## Cs2Ni3S4(110) surface [#69], film thickness 7.6 Å
DFT (PBEsol) results
work function: 3.70 eV

## ScZrRu2 [#225], Ru_Zr (q = 0), 32 atoms per supercell, pure elements as reference
HSE06 hybrid DFT results
remark: doubtful: it includes the strain energy of another functional's geometry
defect formation energy: 2.97 eV

## BaMnWO6(11-20) surface [#149], film thickness 5.1 Å
r2SCAN meta-GGA results
ionization potential: 6.56 eV

## akimotoite (magnesium metasilicate), Ir_Mg, 1 of 14 replaced
AK13 results
remark: doubtful: differences from other cells or methods may come from unequal k-meshes, smearings or other settings
largest spin moment on one atom: 0.826 μB

## SrAl4O7 [C2/c], P substituting for Al (site 2 of 2), 1 in 16
DFT (PBEsol) results
substitution energy: 4.46 eV

## CaP4 [#14], V_P (q = 0) (3-fold site), 30-atom cell, Ca-rich growth conditions
HSE06 hybrid DFT results
defect formation energy: 1.20 eV

## LaAu(001) surface [#62], film thickness 8.9 Å
r2SCAN meta-GGA results
surface energy: 1.03 J/m²

## MgAgZn [P-6m2], Cd substituting for Zn, 1 in 12
r2SCAN meta-GGA results
substitution energy: 0.12 eV

## Pt2AgCu4 [R3m], (11-20) surface, 6.7 Å film
PET-MAD-S 1.6 (machine-learned potential) results
surface energy: 1.76 J/m²

## HfSn2GeO8(010) surface [#71], film thickness 10.0 Å
SevenNet-0 (machine-learned potential) results
surface energy: 0.84 J/m²

## Rh2Pd13 [#2], Cu_Rh, 1 of 4 replaced
DFT (PBEsol) results
lattice constant a: 4.723 Å
lattice constant b: 6.102 Å
lattice constant c: 8.183 Å
mean distance from the doped site to its 12 nearest neighbours: 2.700 Å
change in volume per atom: -0.397 %

## vanadium monoxide(100) surface [#129], film thickness 12.6 Å
DFT (PBEsol) results
surface energy: 0.92 J/m²

## InGa2P3 [#31], In_Ga (q = 0) (site 2 of 2), 24 atoms per supercell, pure elements as reference
r2SCAN meta-GGA results
defect formation energy: 0.44 eV

## AgIn [#191], Au_Ag, 1 of 18 replaced
SG4 results
remark: doubtful: it includes the strain energy of another functional's geometry
substitution energy: -0.32 eV

## Zr3MoRh2 [#164], Au_Rh (site 1 of 3), 1 of 12 replaced
r2SCAN+SOC results
density of states within about 0.4 eV of the Fermi level: 0.559 states/eV per atom

## Ba5SbP2 [#69], V_P (q = 0), 32 atoms per supercell, pure elements as reference
DFT (PBEsol) results
defect formation energy: 3.15 eV

## MgRh4In3 [#139]
SevenNet-0 (machine-learned potential) results
shear modulus (Hill average): 40.61 GPa
Young's modulus (Hill average): 111.8 GPa
elastic constant C11: 222.0 GPa
elastic constant C12: 95.34 GPa
elastic constant C13: 136.3 GPa
elastic constant C33: 180.5 GPa

## Hf2Nb2VC5 [#166]
DFT (PBEsol) results
density of states within about 0.4 eV of the Fermi level: 0.319 states/eV per atom

## Sc3Au2Ga4(001) surface [#12], film thickness 14.6 Å
r2SCAN meta-GGA results
mean distance to the nearest neighbour: 2.662 Å
distance between the film's outermost nuclei: 12.93 Å
shortest distance between two atoms: 2.496 Å

## BaZrAs2O8 [#147], Ge_As, 1 of 6 replaced
HSE06 hybrid DFT results
calculated widest gap near the Fermi level: 4.637 eV
calculated gap between filled and empty levels: 1.409 eV
net spin moment of the cell: 1 μB
largest spin moment on one atom: 0.686 μB

## Sc6Te2Se(010) surface [#12], film thickness 3.8 Å
HSE06 hybrid DFT results
remark: doubtful
calculated smallest direct gap: 0.251 eV

## Ca2TiRh4As3 [#115]
HSE06 hybrid DFT results
density of states within about 0.4 eV of the Fermi level: 0.423 states/eV per atom

## ordered Ag2CdGeSe0.5S0.5Te3 [#6]
r2SCAN meta-GGA results
volume: 30.3 Å³ per atom

## Ca2Zn3In(010) surface [#8], film thickness 4.5 Å
r2SCAN meta-GGA results
surface energy: 0.91 J/m²